DFT results

Compound; Case; Method; Remark; Result
bare Ru(0001) surface; "reaction AlMe3 → C3H8Al* + H* (by C-H scission; AlMe3 = trimethylaluminium) at a full inhibitor layer of acetic acid (bound by AcOH → C2H3O2* + ½ H2; 7.6 per nm²), less one molecule per cell,, surface cell area 1.57 nm²"; optB88-vdW//r²SCAN+rVV10; "not checked against measurements; the inhibitors move aside, over an unknown barrier"; ΔE_rxn (separated reactants → adsorbed products) -0.82 eV
the reaction CHCHO* → CHCO* + H* on Mo(111); -; rev-vdW-DF2; not checked against measurements; surface reaction energy ΔE, each adsorbate in its own cell -0.50 eV
amorphous SiO2 with 4.1 Si-CH3 per nm²; etch step (*O)3Si(CH3) + HCl(g) → (*O)3SiCl + CH4(g) (HCl replacing CH3), at the Si that starts bonded to O at 1.62, O at 1.64, O at 1.67 and C at 1.85 Å, whose 1.85 Å bond breaks, 1.45 nm² cell; r²SCAN+rVV10; "not checked against measurements; may include the release of crowding strain; one patch of a glass that a learned potential made; one site of one small amorphous model"; "ΔE_rxn with reactants and products at infinite separation -1.05 eV; reaction energy before product desorption (relative to isolated reactants) -1.26 eV; desorption energy of the gas-phase product 0.20 eV"